Calculated properties

O vacancy with added S near the amorphous ZrO$_2$/amorphous Al$_2$O$_3$ interface, 0.1 Å into the amorphous Al2O3 from interface 1 / r2SCAN (remark: one site in one model; the passivant doesn't stay bonded at the defect; includes a wider rearrangement of the stack; an unsure charge correction; the same calculation in HSE06 missed its lab check) / ε(+6/+2) − E$_{VBM}$, a-ZrO$_2$ 1.17 eV
near-interface oxygen vacancy in a-ZrO$_2$/a-SiO$_2$, 5.6 Å into the amorphous SiO2 from interface 2, at a site bonded to 2 Si / HSE06 (remark: one site in one model; a metastable level; includes a wider rearrangement of the stack; this method missed its lab check) / ε(+1/0) − E$_{VBM}$, a-ZrO$_2$ 2.14 eV / thermodynamic transition level (+1/0), energy below the conduction band minimum of amorphous ZrO$_2$ 2.92 eV / ε(+1/0) − E$_{VBM}$, a-SiO$_2$ 2.65 eV / thermodynamic transition level (+1/0), energy below the conduction band minimum of amorphous SiO$_2$ 4.82 eV